6H-ZnSe (P6<sub>3</sub>mc, hexagonal), initial space group P63mc
functional: HSE06@PBE
calculated lowest direct band-gap energy E<sub>dir</sub>: 2.394 eV
measured: ZnSe (F-43m): band gap = 2.6 eV (0 K)

Hf<sub>2</sub>Zr<sub>2</sub>N<sub>3</sub> (R3m, rhombohedral)
functional: GGA-PBEsol
lattice parameter along the a axis: 3.193 angstrom
c lattice constant: 31.49 angstrom
density: 10.41 g/cm³
average nearest-neighbor distance ⟨d<sub>NN</sub>⟩: 2.241 angstrom

WZrSb<sub>2</sub>Cl<sub>2</sub> (P-6m2, hexagonal)
functional: rev-vdW-DF2
formation enthalpy: -0.71 eV/atom

14H-SiC (P3m1, trigonal), +3% biaxial strain parallel to (10-10), zero out-of-plane strain
functional: HSE06@PBE
calculated lowest direct band-gap energy E<sub>dir</sub>: 3.901 eV
measured: unstrained SiC (cubic, F-43m): smallest direct gap = 6.0 eV (300 K)

brookite TiO<sub>2</sub>
functional: HSE
calculated E<sub>gap</sub>: 3.83 eV
measured: band gap = 3.2 eV (brookite, approximate)

B4NP3 (Pmm2)
functional: PET-MAD-S 1.6+D3(BJ) (machine-learned potential)
atomic volume: 10.1 A^3/atom

WCrGe<sub>2</sub>Si<sub>2</sub> (Amm2, orthorhombic)
functional: MACE-MPA-0 (machine-learned potential)
atomic volume: 13.9 A^3/atom

Ga<sub>4</sub>SbN<sub>3</sub> (P-43m, cubic)
functional: CHGNet 0.3.0 (machine-learned potential)
atomic volume: 15.9 A^3/atom